PBEsol+DMFT gives Ni5BiTe2 (I4/mmm, tetragonal) a largest local d moment surviving at long times in the paramagnet of 0.094 Bohr magnetons, a maximum instantaneous local moment of a d shell of 0.975 Bohr magnetons and a mass enhancement m*/m of 1.408.
r2SCAN+rVV10 predicts that CdI2-type silicon disulfide (+2.25% uniaxial strain along [11-20]) has an energy relative to the unstrained structure of 5.399 meV atom⁻¹ and a uniaxial stress σ (positive in tension) of 4.150 GPa.
HSE06 hybrid DFT gives CrMnAl (I4mm, tetragonal) a bulk elastic modulus of 218 GPa.
r2SCAN+SOC predicts that BaSrCdBr6 (Imm2, orthorhombic) has an electron band mass of 0.56 m0.
DFT-LDA predicts that SnPbGe2Te6 (P312, trigonal) (+1% biaxial strain in the (0001) plane, other dimensions held) (remark: without LO-TO splitting) has a highest optical phonon frequency at Γ of 268 cm⁻¹.
HSE06 hybrid DFT gives B1 magnesium selenide a theoretical energy gap of 2.66 eV. In experiments on MgSe (zincblende, F-43m), the band gap is 4.0 eV.
GGA-PBEsol gives Cd3Zn2STe4 (Cm) (-2.4% biaxial strain in the (010) plane) a theoretical energy gap of 0.81 eV.
LDA (VWN) predicts that CdPdAu6 (I4/mmm, tetragonal) has a density of states N(E) averaged over approximately EF ± 0.2 eV of 0.355 states/eV per atom.
GGA-PBEsol gives InAu2Sb (Pm, monoclinic) (+1.5% uniaxial strain along [010]) (remark: without LO-TO splitting) a highest optical phonon frequency at Γ of 141 cm⁻¹.
SOGGA predicts that In2SnPb (I-4m2, tetragonal) (+1% uniaxial strain along [010]) (remark: doubtful) has an average vF of 9.847 10⁵ m/s.
Tersoff (force field) predicts that germanium (P42/mnm, tetragonal) has an energy difference ΔE relative to the diamond-type (A4) structure of 204.4 meV atom⁻¹.
PET-OMAD-S (machine-learned potential) gives K4CdAsP (R3m, rhombohedral) a bulk elastic modulus of 16 GPa.
r2SCAN meta-GGA predicts that CaAg5Si (P4/mmm, tetragonal) (on the lattice of CaPd5Si) has an average nearest-neighbor distance ⟨dNN⟩ of 2.573 Å and an average first-shell bond length around the Ag site of 2.718 Å.
MS-B86bl predicts that CsLiMnTe2 (I-4m2, tetragonal) (-1.6% biaxial strain in the (001) plane) (remark: not the ground state) has a cell volume per atom of 34.2 Å³ per atom.
optB88-vdW predicts that ordered Hg0.25Cd0.75O (Pmmm, orthorhombic) has a cell volume per atom of 13.8 Å³ per atom.
r2SCAN meta-GGA predicts that ZrMoS4 (Pm) (remark: doubtful: it includes the strain energy of another functional's geometry) has an E_form of -1.17 eV/atom.
HISS+SOC gives C15 NbCr2 (Fd-3m) (-0.8% uniaxial strain along [001]) a theoretical energy gap of 0.00 eV.
r2SCAN meta-GGA predicts that ordered Sc2In0.5Al0.5 (P-6m2, hexagonal) (+3% shear strain between [0001] and [1-100]) has an average nearest-neighbor distance ⟨dNN⟩ of 2.922 Å, a min. Sc–1NN distance of 2.865 Å and a distance from Sc to its farthest first-shell neighbor of 3.324 Å.
r2SCAN+rVV10 predicts that Cd3GeI8 (R-3m, rhombohedral) (+1% biaxial strain in the (0001) plane) has an energy relative to the unstrained structure of 1.151 meV atom⁻¹ and an avg. in-plane stress (+ = tension) of 0.505 GPa.
PET-OMAD-S (machine-learned potential) predicts that B19 MoRh (Pmma, orthorhombic) (-1.2% uniaxial strain along [010]) has an energy relative to the unstrained structure of 2.024 meV atom⁻¹ and a uniaxial stress σ (positive in tension) of -4.130 GPa.
r2SCAN+rVV10 gives SnSSe (P21/m, monoclinic) an E_form of -0.52 eV/atom.
r2SCAN meta-GGA gives LiVF6 (C2/m, monoclinic) (-1.2% uniaxial strain along [001]) a cell volume per atom of 12.5 Å³ per atom.
GGA-PBEsol predicts that Mg4SSe2Te (P-4m2) (+1.6% uniaxial strain along [110]) has a cell volume per atom of 26.9 Å³ per atom.
r2SCAN+SOC predicts that Al4Sb3Se (Pmm2, orthorhombic) (on the lattice of Sc4Sb3Se) has a theoretical energy gap of 0.00 eV.